Calculated properties

When interstitial H in amorphous Ga2O3 (mean over samples) is calculated with DD-PBE0 + transition-state theory with r²SCAN prefactors (remark: a learned potential made the glass; the activation energy is too high, to judge by measurements), the activation energy of the defect's diffusivity at charge +1, 100 to 400 °C is 1.35 eV.
We ran HSE06 + transition-state theory with r²SCAN prefactors on oxygen vacancy (V_O) in low-density amorphous InGaZnO4 (ρ = 4.75 g/cm³) (168-atom model no. 7) (remark: a learned potential made the glass; not checked against measurements) and found that its activation energy of the defect's diffusivity at charge +2, 100 to 400 °C is 1.64 eV and its log10 of the Arrhenius prefactor of the diffusivity in cm²/s for charge +2 between 100 and 400 °C is -3.1.
When hydrogen interstitial defect in a-In-Zn-O, In/Zn = 2/1 (168-atom model no. 2) is calculated with r²SCAN + transition-state theory (remark: a learned potential made the glass; the activation energy is too high, to judge by measurements), the activation energy of the defect's diffusivity at charge +1, 100 to 400 °C is 1.32 eV and the log10 of the Arrhenius prefactor of the diffusivity in cm²/s for charge +1 between 100 and 400 °C is -1.0.
We ran HISS + transition-state theory with r²SCAN prefactors on O-vacancy defect in an a-Ga-Zn-O film composition of Ga:Zn = 1:1 (atomic) (sample mean) (remark: a learned potential made the glass; not checked against measurements) and found that its activation energy of the defect's diffusivity at charge +2, 100 to 400 °C is 1.99 eV.
When oxygen vacancy in amorphous In–Ga–Zn–O (In:Ga:Zn = 2:1:1) (171-atom model no. 8) is calculated with DD-PBE0 + transition-state theory with r²SCAN prefactors (remark: a learned potential made the glass; not checked against measurements), the activation energy of the defect's diffusivity at charge +2, 100 to 400 °C is 1.57 eV and the log10 of the Arrhenius prefactor of the diffusivity in cm²/s for charge +2 between 100 and 400 °C is -2.2.
When an O vacancy in amorphous In-Ga oxide (In:Ga = 1:1) (180-atom sample no. 6) is calculated with HSE06 + transition-state theory with r²SCAN prefactors (remark: a learned potential made the glass; not checked against measurements), the activation energy of the defect's diffusivity at charge +2, 100 to 400 °C is 1.44 eV and the log10 of the Arrhenius prefactor of the diffusivity in cm²/s for charge +2 between 100 and 400 °C is -0.1.
We ran HSE06 + transition-state theory with r²SCAN prefactors on an O vacancy in amorphous In-Ga-Zn oxide (In:Ga:Zn = 5:1:6) (mean over samples) (remark: a learned potential made the glass; not checked against measurements) and found that its activation energy of the defect's diffusivity at charge +2, 100 to 400 °C is 1.24 eV.